Q: What does r2SCAN give for TaWB (P3m1)?
A: The volume is 13.7 Å³/atom.

Q: What does r2SCAN give for PbZr2TiO8 (I-42m)?
A: The formation energy is -2.88 eV/atom.

Q: What does HSE06 give for MoSn15Ge16Si31N (P1)?
A: The computed band gap is 0.32 eV.

Task: estimate the r2SCAN+rVV10 result for Rh2Ge3Te3 (01-12) (R-3) (remark: may be polar).
Answer: surface energy 1.15 J/m2

Task: estimate the r2SCAN+rVV10 result for Cs2AgBr3 (Pnma).
Answer: volume 38.0 Å³/atom

Q: What does the study of adsorption in BEEF-vdW (on RPBE's structures) give for Cu4Be (110) (I4/m)?
A: The spread of the adsorption energy of OH over BEEF-vdW's ensemble is 0.19 eV, the spread of the adsorption energy of Cl over BEEF-vdW's ensemble is 0.14 eV and the spread of the adsorption energy of Cl less that of OH over BEEF-vdW's ensemble is 0.13 eV.

Q: What does r2SCAN+rVV10 give for Ba2Ir9Al9 (P4/nmm) (remark: the magnetic order is undecided)?
A: The largest atomic moment is 0.09 μB, the magnetisation is 0.00 T and the size of the spin polarisation at Fermi level is 10 %.

Q: What does r2SCAN give for K2SiO3 (Cmce)?
A: The bulk modulus is 46 GPa.

Q: What does r2SCAN give for ZrPtGe (F-43m)?
A: The formation energy is -1.13 eV/atom.

Q: What does r2SCAN give for Zr5Os4 (I-43m)?
A: The density is 12.35 g/cm³, the energy above competing phases is 38 meV/atom, the cohesive energy is 7.29 eV/atom and the states at Fermi level is 0.36 per eV per atom.

Task: estimate the r2SCAN result for ZrTe2O8 (C2/c).
Answer: volume 12.5 Å³/atom

Q: What does PBEsol give for Ir16Si9 (Fm-3m)?
A: The shear modulus is 89 GPa and the Young's modulus is 242 GPa.

Q: What does HSE06 give for Na3VSe4 (R3c)?
A: The computed least direct gap is 1.47 eV.

Task: estimate the r2SCAN+rVV10 result for the (010) surface of PdIn2I8 (C2/m).
Answer: surface energy 0.11 J/m2

Task: estimate the r2SCAN result for AgTi8P4S8 (R-3m).
Answer: bulk modulus 58 GPa

Task: estimate the r2SCAN+rVV10 result for rock-salt GeS (Fm-3m).
Answer: net magnetic moment 0.00 μB/atom